[hybrid DFT (HSE06)] KNa(BH4)2 (P-4m2): calculated band gap = 7.47 eV
[HSE06 with spin-orbit coupling] Pb2BiO2 (P21/m): band gap by HSE06 with spin-orbit coupling = 0.33 eV, topological band gap by HSE06 = 0.33 eV
[hybrid DFT (HSE06)] TaBO4 (I41/amd): calculated least direct gap = 5.29 eV, calculated band gap with spin-orbit coupling = 5.25 eV
[DFT (r2SCAN)] BaCu2SeS (P4/nmm): density = 6.15 g/cm³, energy above competing phases = 33 meV/atom, cohesive energy = 4.12 eV/atom
[r²SCAN+rVV10] Sr2SnSe4 (Fd-3m): net moment = 0.00 μB/atom
[DFT (r2SCAN)] EuTaN2 (R-3m): density = 11.74 g/cm³, energy above competing phases = 26 meV/atom, cohesive energy = 6.31 eV/atom, states at Fermi level = 0.47 per eV per atom
[DFT (r2SCAN)] Ba3LuSb2O9 (C2/m): net moment = 0.00 μB/atom
[DFT (PBEsol)] Ra2AuPb (Fm-3m): density = 9.73 g/cm³, states at Fermi level = 1.01 per eV per atom
[DD-RSH-CAM with spin-orbit coupling] NaI (R-3m): calculated excess of the least direct gap over the band gap by DD-RSH-CAM = 0.00 eV
[anisotropic Eliashberg theory in PBEsol] Th2IrSi3 (Imm2): superconducting temperature by anisotropic Eliashberg theory = 0.5 K
[the Bethe-Salpeter equation (on r²SCAN's bands)] CsTaB6O12 (R-3c), gap: G0W0: binding energy of the lowest singlet exciton by the Bethe-Salpeter equation = 2.095 eV, height of the first bright exciton above the lowest singlet = 101 meV, separation of the lowest singlet from the first that isn't dark = 101 meV, total oscillator strength of the first bright exciton = 0.15 per nm³, best-polarised oscillator strength of the first bright exciton = 0.2 per nm³, height of the lowest singlet exciton above the lowest triplet = 226.7 meV
[DFT (r2SCAN)] BaAuGe3 (I4mm): phonon-limited resistivity at 300 K along the best direction in r2SCAN = 14.83 μΩ cm, ratio of the highest to the lowest resistivity by direction in r2SCAN = 5.02, phonon-limited resistivity at 77 K by Ziman's formula in r2SCAN = 3.66 μΩ cm, rise of the phonon-limited resistivity with temperature at 300 K in r2SCAN = 0.35 % per K, Drude lifetime of the electrons at 300 K = 10.0 fs, plasma energy in r2SCAN = 4.91 eV
[G₀W₀@r²SCAN] ε-VO(PO4) (Cc): least direct gap by G0W0 from r2SCAN = 3.76 eV, excess of the least direct gap over the band gap by G0W0 from r2SCAN = 0.03 eV
[r²SCAN, of the electrons alone, at long wavelengths] RbTaOCl4 (P4): birefringence = 0.025, refractive index = 1.794
[r²SCAN, Reuss's bound at 300 K] KLaF4 (P4/mmm): Reuss bulk modulus at 300 K by r2SCAN = 50.7 GPa
[optB86b-vdW] rock-salt HgO: energy of formation = -0.26 eV/atom; vs experiment: HgO (Pnma): formation enthalpy = -90.8 kJ/mol, or -0.471 eV/atom (298 K)
[r²SCAN+rVV10] Ag5HgSbO6 (P-31c) (remark: only rough, in a semimetal): ratio of the second-greatest to the greatest of the three principal plasma energies = 1
[DFT (PBEsol)] LiIn (Pm-3m): energy of formation = -0.31 eV/atom
[DFT (LDA)] ThCr2Si2-type ScCo2Si2: density = 5.64 g/cm³, states at Fermi level = 0.51 per eV per atom
[HSE06+D3] KC4N3 (R32): calculated band gap = 5.14 eV
[DFT (PBEsol)] Ag4TeSe3S4 (P1): density = 5.65 g/cm³
[r²SCAN+rVV10] RbTl2F3 (I4/mmm): volume = 21.2 Å³/atom
[DFT (r2SCAN)] NaSbTe2 (R-3m): electronic permittivity = 14.02, lowest optical vibration at Γ = 59 cm⁻¹, highest vibration at Γ, with the longitudinal shift = 176 cm⁻¹, mean frequency of the polar vibrations = 60 cm⁻¹
[r²SCAN+rVV10] KTlTe3 (C2/c): calculated band gap = 0.90 eV
[r²SCAN+D4] Sc2O2ICl (P4mm): calculated band gap = 2.40 eV
[r²SCAN+rVV10] RhAsSe (P213): density = 8.10 g/cm³, cohesive energy = 4.54 eV/atom; vs experiment: RhAsSe (pyrite-type derivative): density = 8.16 g/cm³ (298 K, X-ray density)
[hybrid DFT (HSE06)] Ta3Rh3ZnSb2 (Imm2): net moment = 0.00 μB/atom
[r²SCAN+rVV10] cubic Cu2Te: density = 7.51 g/cm³, cohesive energy = 3.48 eV/atom; vs experiment: Cu2Te (phase not stated): density = 7.27 g/cm³, cohesive energy = 3.18 eV per atom (heats of formation)
[DFT (r2SCAN)] Ti2NbN3 (Immm): volume = 9.9 Å³/atom
[DFT (r2SCAN)] Sr3RhSi (P4/nmm): density = 3.58 g/cm³, cohesive energy = 3.59 eV/atom
[DFT (r2SCAN)] B2 LiHg: width of the hyperbolic range of photon energy = 0.00 eV, chroma C* = 3, lightness L* = 89, redness a* = 1, yellowness b* = -3, least plasma energy over polarisations = 8.39 eV
[DFT (r2SCAN)] PtSiS (P2_13): energy of formation = -0.79 eV/atom